- Mg2NiO3 [P-3m1, no. 164], temperature: 300: r²SCAN four-phonon scattering fraction for heat-carrying modes at room temperature from the Boltzmann transport equation with r2SCAN 6.4 %, r2SCAN BTE mean free path Λ50 at 50% thermal conductivity accumulation at room temperature 34.0 nm, κL(isotopically pure)/κL(natural) − 1 (r2SCAN, 300 K) 6.8 %
- Ag2CaO12Sc2SiV2 [I41/acd, no. 142], temperature: 300: r²SCAN four-phonon scattering fraction for heat-carrying modes at room temperature from the Boltzmann transport equation with r2SCAN 14.5 %, r2SCAN BTE mean free path Λ50 at 50% thermal conductivity accumulation at room temperature 1.5 nm
- InNbRu2 [Fm-3m, no. 225], temperature: 300: r2SCAN+rVV10 four-phonon scattering fraction for heat-carrying modes at room temperature from the Boltzmann transport equation with r2SCAN 6.8 %, r2SCAN BTE mean free path Λ50 at 50% thermal conductivity accumulation at room temperature 35.6 nm, increase in lattice thermal conductivity on isotopic purification at room temperature (dispersion-corrected r2SCAN) 13.4 %
- zinc blende CdO, temperature: 300: r²SCAN four-phonon scattering fraction for heat-carrying modes at room temperature from the Boltzmann transport equation with r2SCAN 20.4 %, r2SCAN BTE mean free path Λ50 at 50% thermal conductivity accumulation at room temperature 32.9 nm, κL(isotopically pure)/κL(natural) − 1 (r2SCAN, 300 K) 3.6 %
- AsHfO5Tl [Pna21, no. 33], temperature: 300: r²SCAN four-phonon scattering fraction for heat-carrying modes at room temperature from the Boltzmann transport equation with r2SCAN 16.7 %, r2SCAN BTE mean free path Λ50 at 50% thermal conductivity accumulation at room temperature 1.1 nm
- PrMoN3 [I41], temperature: 300: r²SCAN four-phonon scattering fraction for heat-carrying modes at room temperature from the Boltzmann transport equation with r2SCAN 6.4 %, r2SCAN BTE mean free path Λ50 at 50% thermal conductivity accumulation at room temperature 43.5 nm
- wurtzite InN [P63mc, no. 186], temperature: 300, grain: 20: r2SCAN+rVV10 four-phonon scattering fraction for heat-carrying modes at room temperature from the Boltzmann transport equation with r2SCAN 10.0 %, r2SCAN BTE mean free path Λ50 at 50% thermal conductivity accumulation at room temperature 274.7 nm
- Mg2Mn3Mo5N10 [R3m], temperature: 300: r²SCAN four-phonon scattering fraction for heat-carrying modes at room temperature from the Boltzmann transport equation with r2SCAN 18.3 %, r2SCAN BTE mean free path Λ50 at 50% thermal conductivity accumulation at room temperature 27.4 nm, κL(isotopically pure)/κL(natural) − 1 (r2SCAN, 300 K) 14.1 %
- Cu2Mn3S4 [Cc, no. 9], temperature: 300: r²SCAN four-phonon scattering fraction for heat-carrying modes at room temperature from the Boltzmann transport equation with r2SCAN 17.9 %, r2SCAN BTE mean free path Λ50 at 50% thermal conductivity accumulation at room temperature 33.1 nm
- Li8N12W6Zr [P-31m, no. 162], temperature: 300: r²SCAN four-phonon scattering fraction for heat-carrying modes at room temperature from the Boltzmann transport equation with r2SCAN 5.2 %, r2SCAN BTE mean free path Λ50 at 50% thermal conductivity accumulation at room temperature 74.9 nm
- lepidocrocite-type HO2V [Cmc21, no. 36], temperature: 300: r2SCAN+rVV10 four-phonon scattering fraction for heat-carrying modes at room temperature from the Boltzmann transport equation with r2SCAN 7.3 %, r2SCAN BTE mean free path Λ50 at 50% thermal conductivity accumulation at room temperature 40.2 nm
- AlFeN2 [P-4m2, no. 115], temperature: 300: r²SCAN four-phonon scattering fraction for heat-carrying modes at room temperature from the Boltzmann transport equation with r2SCAN 3.4 %, r2SCAN BTE mean free path Λ50 at 50% thermal conductivity accumulation at room temperature 383.6 nm